First-principles data

BN (boron nitride) in F-43m, N_B center, charge 0, atom: N with 3 B at 1.46 Å, 2.3 Å from the defect; PBEsol ΔSCF on r2SCAN geometries (remark: such values missed their lab check); N 1s core-level binding energy shift from the defect-free crystal: -2.59 eV
Mo(110)-(2×1) with 0.5 ML of O in threefold hollow sites, N atom (in C8H24N4Ta; bonded to 2 C and Ta, and to Mo of the surface) of reacted Ta(NMe2)5 (split into C8H24N4Ta (on Mo and O) and C2H6N (on Mo)), coverage 0.89 per nm²; RPBE ΔSCF on r2SCAN+rVV10 geometries (remark: not checked against measurements; other products may be lower); N 1s binding energy plus the adsorbate-free surface's work function, minus the mean 1s binding energy of the inequivalent N atoms bonded to 2 C and Ta in gas-phase Ta(NMe2)5: 0.79 eV
AlN (aluminum nitride), vanadium at the Al position, charge +2, atom: N with 1 V at 1.83 Å and 3 Al at 1.98 Å, 1.8 Å from the defect; r2SCAN ΔSCF (remark: such values missed their lab check); N 1s core-level binding energy shift from the defect-free crystal: 1.87 eV; initial-state contribution to the N 1s core-level shift relative to the perfect crystal: 2.44 eV; ΔE_B(N 1s) due to final-state effects (vs. the pristine host): -0.57 eV
amorphous SiO2 with 4.1 OH per nm², N atom (in a molecule with no bond to the surface; bonded to 3 C; accepting an H bond from O) of intact adsorbed NEt3, coverage 0.69 per nm²; PBEsol ΔSCF on r2SCAN+rVV10 geometries (remark: not checked against measurements; one small patch, and a learned potential made the glass; the surface is metastable, as it has a lower form; at best metastable, as a reacted form is lower); core-level N 1s binding-energy shift (relative to N bonded to 3 C in gaseous NEt3): 0.62 eV
monoclinic ZrO2 in P21/c, N on O's site next to a vacancy of O, charge -1, on the O site with 4 Zr at 2.15 to 2.27 Å, atom: N with 4 Zr at 2.10 to 2.23 Å and 2 O at 2.58 to 2.69 Å, part of the defect; PBEsol ΔSCF on r2SCAN geometries (remark: such values missed their lab check); N 1s core-level binding energy shift relative to substitutional N on the O site in charge state -1: 0.07 eV
(0001) surface of β-Si3N4 with NH2 and NH coverages of 6.0 and 6.0 nm⁻², N atom (in F4H2MoN; bonded to 2 H and Mo) of the adsorbed product of the step N-MoF5* + NH3 → N-MoF4(NH2)* + HF (earlier: MoF6 binds at N-H and loses F as HF), coverage 0.67 per nm²; PBEsol ΔSCF on r2SCAN+rVV10 geometries (remark: not checked against measurements; the product may have lower forms; less sure, as electrons probably drifted into a level that the hole pulls down); N 1s BE shift from N with 3 bonded H neighbors in NH3 vapor: -3.58 eV
Si (silicon), N_Si–O_i center, charge +1, atom: N with 4 Si at 1.93 to 2.08 Å, part of the defect; PBEsol ΔSCF on r2SCAN geometries (remark: such values missed their lab check; one k-point can split like atoms by about 0.3 eV; less sure, as charge may have moved towards the hole); N 1s core-level binding energy shift relative to substitutional N on the Si site in charge state -1: 1.88 eV
clean Ru(0001) surface, N atom (bonded to 2 C and Zr, and to Ru of the surface; one of 3 alike) of intact adsorbed Zr(NMe2)4, coverage 0.99 per nm²; r2SCAN ΔSCF on r2SCAN+rVV10 geometries (remark: not checked against measurements); ΔBE(N 1s) vs. N bonded to 2 C and Zr in Zr(NMe2)4(g), after adding the work function Φ of the adsorbate-free surface: 0.82 eV; initial-state part of the N 1s shift (relative to N bonded to 2 C and Zr in gaseous Zr(NMe2)4, after adding the adsorbate-free surface's work function): 3.05 eV; final-state (screening) part of the N 1s shift (relative to N bonded to 2 C and Zr in gaseous Zr(NMe2)4, after adding the adsorbate-free surface's work function): -2.23 eV
InGaZnO4 (IGZO) in P2/m, Ga_Zn–N_O center, Ga and Zn ordered in rows, charge 0, on the O site with 2 Ga at 1.89 to 1.90 Å and 2 Zn at 1.99 to 2.34 Å, atom: N with 3 Ga at 1.89 to 2.00 Å and 1 Zn at 1.96 Å, part of the defect; r2SCAN ΔSCF (remark: such values missed their lab check); N 1s core-level binding energy shift relative to substitutional N on the O site in charge state -1: 0.92 eV; initial-state contribution to the N 1s core-level shift relative to substitutional N on the O site in charge state -1: 0.88 eV; final-state contribution to the N 1s core-level shift relative to N on the O site in charge state -1: 0.04 eV
GaN (gallium nitride), P_N–V_N center, charge -1, atom: N with 4 Ga at 1.89 to 1.99 Å, 3.4 Å from the defect; r2SCAN ΔSCF (remark: such values missed their lab check); N 1s core-level binding energy shift from the defect-free crystal: -0.86 eV; initial-state contribution to the N 1s core-level shift relative to the perfect crystal: -0.72 eV; ΔE_B(N 1s) due to final-state effects (vs. the pristine host): -0.14 eV
pristine (0001) facet of α-phase Al2O3, N atom (bonded to 2 C and Hf) of intact adsorbed Hf(NEtMe)4, coverage 0.73 per nm²; PBEsol ΔSCF on r2SCAN+rVV10 geometries (remark: not checked against measurements); XPS chemical shift of N 1s referenced to N bonded to 2 C and one Hf in TEMAHf vapor: -0.15 eV
SiO2/GaN(1-100) stack, N atom (bonded to 1 H at 1.02 Å and 3 Ga at 1.95 to 1.96 Å; 0.7 Å into the GaN from the interface) in a stack; r2SCAN ΔSCF on HSE06 geometries (remark: atoms' shifts narrowly missed their lab check; one small model of the interface); ΔE_B(N 1s) referenced to the average line position inside the GaN: 1.07 eV
monoclinic hafnium oxide in P2_1/c, S_O–N_i center, charge -3, on the O site with 3 Hf at 2.04 to 2.14 Å, atom: N with 4 Hf at 2.06 to 2.16 Å and 3 O at 2.41 to 2.59 Å, part of the defect; PBEsol ΔSCF on r2SCAN geometries (remark: such values missed their lab check); N 1s core-level binding energy shift relative to substitutional N on the O site in charge state -1: -0.61 eV
clean Si-Co-Si trilayer-terminated CoSi2(111), N atom (bonded to 2 C and Ti) of intact adsorbed Ti(NMe2)4, coverage 0.91 per nm²; r2SCAN ΔSCF on r2SCAN+rVV10 geometries (remark: not checked against measurements; the hole is probably overscreened in this small cell); N 1s core-electron binding energy shift (ΔCEBE) referenced to N attached to 2 C and one Ti in gaseous Ti(N(CH3)2)4 after addition of the work function of the surface without adsorbates: 0.45 eV; final-state (screening) part of the N 1s shift (relative to N bonded to 2 C and Ti in gaseous Ti(NMe2)4, after adding the adsorbate-free surface's work function): -1.90 eV
sinoite (disilicon dinitride oxide), F_O–N_O center, charge 0, atom: N with 2 Si at 1.62 Å, part of the defect; r2SCAN ΔSCF (remark: such values missed their lab check); N 1s core-level binding energy shift from the defect-free crystal: -2.68 eV; initial-state contribution to the N 1s core-level shift relative to the perfect crystal: -2.39 eV; ΔE_B(N 1s) due to final-state effects (vs. the pristine host): -0.29 eV
bare, distorted (100) surface of cubic TaN, N atom (bonded to 2 C and Si, and to Ta of the surface) of intact adsorbed SiMe3(NMe2), coverage 0.65 per nm²; PBEsol ΔSCF on r2SCAN+rVV10 geometries (remark: not checked against measurements; the thin slab distorts; the surface is metastable, as it has a lower form; the slab is probably too thin, so it may be 0.4 eV off; at best metastable, as a reacted form is lower; the hole is probably overscreened in this small cell); N 1s binding energy plus the adsorbate-free surface's work function, minus the 1s binding energy of N bonded to 2 C and one Si in gas-phase Me3SiNMe2: 0.31 eV
4H-silicon carbide in P6_3mc, Cl_C–N_C center, 4H polytype, charge 0, on the C site with 4 Si at 1.88 to 1.90 Å, atom: N with 3 Si at 1.74 to 1.78 Å, part of the defect; r2SCAN ΔSCF (remark: such values missed their lab check); N 1s core-level binding energy shift relative to substitutional N on the C site in charge state +1: -2.02 eV; initial-state contribution to the N 1s core-level shift relative to substitutional N on the C site in charge state +1: -2.02 eV; final-state contribution to the N 1s core-level shift relative to N on the C site in charge state +1: 0.00 eV
Si3N4/Si(001) interface, N atom (bonded to 1 H at 1.02 Å and 3 Si at 1.79 to 1.88 Å; bonded to the added H; 2.0 Å into the amorphous Si3N4 from the interface) at interstitial H (charge +1; 1.5 Å into the amorphous Si3N4 from the interface) in a stack; r2SCAN ΔSCF on HSE06 geometries (remark: atoms' shifts narrowly missed their lab check; one small model of the interface); N 1s binding energy shift relative to the average inside the defect-free amorphous Si3N4: 2.30 eV
TiN(111), with a full layer of O in the places of the next N, and H on one O in three, N atom (in C2H7N, which has no bond to the surface; bonded to H and 2 C) of reacted Sn(NMe2)4 (split into C6H20N3Sn (with H2 from the slab, with no bond to the surface) and C2H7N (with H from the slab, with no bond to the surface)), coverage 1.08 per nm²; PBEsol ΔSCF on r2SCAN+rVV10 geometries (remark: not checked against measurements; an idealized termination; other products may be lower; the hole is probably overscreened in this small cell); N 1s binding energy shift with respect to N bound to 2 C and one Sn in gas-phase TDMASn after adding the work function of the adsorbate-free surface: -0.36 eV
bare Ir(111), N atom (in C2H6N; bonded to 2 C, and to 2 Ir of the surface) of the adsorbed product of the step Hf(NMe2)4 → Hf(NMe2)3* + NMe2*, coverage 0.98 per nm²; r2SCAN ΔSCF on r2SCAN+rVV10 geometries (remark: not checked against measurements; the product may have lower forms); ΔBE(N 1s) vs. N bonded to 2 C and Hf in Hf(NMe2)4(g) after adding Φ of the adsorbate-free surface: 1.27 eV; initial-state N 1s binding-energy shift vs. N bound to 2 C and Hf in gas-phase TDMAH, after adding the adsorbate-free substrate's work function: 4.18 eV; final-state (screening) part of the N 1s shift (relative to N bonded to 2 C and Hf in gaseous Hf(NMe2)4, after adding the adsorbate-free surface's work function): -2.91 eV
clean Cu(111) surface, N atom (bonded to 2 C, and to Cu of the surface) of intact adsorbed imidazole, coverage 1.14 per nm²; PBEsol ΔSCF on r2SCAN+rVV10 geometries (remark: not checked against measurements; the hole is probably overscreened in this small cell); core-level N 1s binding-energy shift (relative to N bonded to 2 C in gaseous imidazole, after adding the adsorbate-free surface's work function): 0.23 eV